First-principles data

| crystal | case | theory | remark | result |
|---|---|---|---|---|
| a shorted capacitor of polar (Pca21) Hf0.5Zr0.5O2 (001) between Mo(110) electrodes | 8 cation planes thick, ordered alloy, bcc Mo strained to fit the film, abrupt single-domain model, polarization counted from cubic fluorite, with 1/6 O removed for each outermost cation at its top interface, at the top electrode | LDA on r2SCAN+rVV10 geometries | the same calculation in r2SCAN+rVV10 missed its lab check; includes any change in the interface's bonding | change in the interfacial barrier EC − EF on ferroelectric switching (P away from minus toward the electrode) 0.17 eV |
| polar Pca2_1 Hf0.5Zr0.5O2(001) slab between the (0001) faces of two rhenium electrodes shorted together | tFE = 8 cation layers, ordered cations, hcp-Re strained to the FE lattice, abrupt monodomain model, P vs. cubic fluorite | RPBE on r2SCAN+rVV10 geometries | the same calculation in r2SCAN+rVV10 missed its lab check; the electrode is strained by up to 5.5%; includes any change in the interface's bonding | change in the interfacial barrier EC − EF on ferroelectric switching (P away from minus toward the electrode) -0.56 eV |
| wurtzite-phase Al0.67Sc0.33N(0001) layer between two platinum (111) contacts held at the same potential | single-domain film of 8 cation layers, minority cations ordered in zigzag chains, sharp interfaces, fcc Pt electrodes strained to the film lattice | TASK on r2SCAN+rVV10 geometries | the same calculation in r2SCAN+rVV10 missed its lab check; includes any change in the interface's bonding | change in the interfacial barrier EC − EF on ferroelectric switching (P away from minus toward the electrode) -0.37 eV |
| wurtzite-phase AlN (0001) layer between two grounded Co (0001) contacts | 8 cation planes thick, hcp Co strained to fit the film, abrupt single-domain model | RPBE on r2SCAN+rVV10 geometries | the same calculation in r2SCAN+rVV10 missed its lab check; an electrode reconstructed; includes any change in the interface's bonding | change in the interfacial barrier EC − EF on ferroelectric switching (P away from minus toward the electrode) -0.11 eV |
| wurtzite-type Al0.67Sc0.33N(0001) capacitor with C-terminated TiC(111) electrodes at zero bias | 8-cation-layer film, minority cations ordered in zigzag chains, rocksalt TiC electrodes strained to the film lattice, monodomain | LDA on r2SCAN+rVV10 geometries | the same calculation in r2SCAN+rVV10 missed its lab check; the electrode is strained by up to 7.1%; an electrode reconstructed; an interface reacted; a band edge is near the Fermi level in r2SCAN+rVV10, so carriers may spill into the film; includes any change in the interface's bonding | change in the interfacial barrier EC − EF on ferroelectric switching (P away from minus toward the electrode) 1.36 eV |
| a shorted capacitor of wurtzite Al0.67Sc0.33N (0001) between Zr(0001) electrodes | 8 cation planes thick, ordered alloy with zigzag chains of the rarer cation, hcp Zr strained to fit the film, single domain | LDA on r2SCAN+rVV10 geometries | the same calculation in r2SCAN+rVV10 missed its lab check; an interface reacted; a band edge may be pinned at the Fermi level; includes any change in the interface's bonding | change in the interfacial barrier EC − EF on ferroelectric switching (P away from minus toward the electrode) -0.06 eV |
| tetragonal-phase (P4mm) BaTiO3(001) with SrO-terminated SrRuO3(001) top and bottom contacts shorted together | single-domain TiO2-terminated slab at -1% biaxial misfit strain, 17 cation layers thick, cubic perovskite SrRuO3 constrained to the slab's in-plane lattice, abrupt contacts | spin-polarized r2SCAN+rVV10 on geometries relaxed without spin | the same calculation in r2SCAN+rVV10 missed its lab check; sensitive to spin; a band edge is near the Fermi level in r2SCAN+rVV10, so carriers may spill into the film; includes any change in the interface's bonding | change in the interfacial barrier EC − EF on ferroelectric switching (P away from minus toward the electrode) 0.93 eV |
| polar Pca2_1 Hf0.5Zr0.5O2(111) slab between the (0001) faces of two ruthenium electrodes shorted together | 6 cation planes thick, ordered alloy, hcp Ru strained to fit the film, abrupt single-domain model, polarization counted from cubic fluorite, with Ta in place of all the outermost cations and 1/2 O added for each outermost cation at its top interface, at the top electrode | r2SCAN+rVV10 | this method missed its lab check; includes any change in the interface's bonding | change in the interfacial barrier EC − EF on ferroelectric switching (P away from minus toward the electrode) -0.07 eV; thick-film-scaled change in the interfacial barrier EC − EF on ferroelectric switching (P away from minus toward the electrode) -0.06 eV; effective interfacial screening length -0.009 angstrom |
| orthorhombic (Pca2_1) Hf0.5Zr0.5O2(001) ferroelectric capacitor with N-terminated MoN(0001) electrodes at zero bias | film thickness 8 cation planes, chemically ordered alloy, NiAs-structured MoN strained in-plane to match the film, atomically sharp interfaces, single-domain state, P measured from cubic fluorite | RPBE on r2SCAN+rVV10 geometries | the same calculation in r2SCAN+rVV10 missed its lab check; the electrode is strained by up to 8.1%; an electrode reconstructed; includes any change in the interface's bonding | change in the interfacial barrier EC − EF on ferroelectric switching (P away from minus toward the electrode) -0.37 eV |
| short-circuited NbN(110)/Hf0.5Zr0.5O2(001)/NbN(110) capacitor with a ferroelectric Pca2_1 film | 8 cation monolayers, chemically ordered, rocksalt NbN epitaxially strained to the ferroelectric, atomically sharp interfaces, monodomain, P referenced to the Fm-3m fluorite phase | PBEsol with a finer k-mesh on r2SCAN+rVV10 geometries | the same calculation in r2SCAN+rVV10 missed its lab check; includes any change in the interface's bonding | change in the interfacial barrier EC − EF on ferroelectric switching (P away from minus toward the electrode) 1.24 eV |
| polar Pca2_1 Hf0.5Zr0.5O2(001) slab between the (111) faces of two rhodium electrodes shorted together | thickness = 8 cation planes, ordered alloy configuration, misfit strain applied to the fcc Rh electrodes, abrupt interfaces and a single domain assumed, polarization w.r.t. nonpolar cubic fluorite | r2SCAN+rVV10 | this method missed its lab check; the electrode is strained by up to 5.4%; includes any change in the interface's bonding | change in the interfacial barrier EC − EF on ferroelectric switching (P away from minus toward the electrode) -0.25 eV; thick-film-scaled change in the interfacial barrier EC − EF on ferroelectric switching (P away from minus toward the electrode) -0.23 eV; effective interfacial screening length -0.019 angstrom |
| tetragonal KNbO3(001) thin film (space group P4mm) with palladium (001) top and bottom electrodes shorted together | 17 cation planes thick, ending in KO, fcc Pd strained to fit the film, abrupt single-domain model | TASK on r2SCAN+rVV10 geometries | the same calculation in r2SCAN+rVV10 missed its lab check; includes any change in the interface's bonding | change in the interfacial barrier EC − EF on ferroelectric switching (P away from minus toward the electrode) 0.86 eV |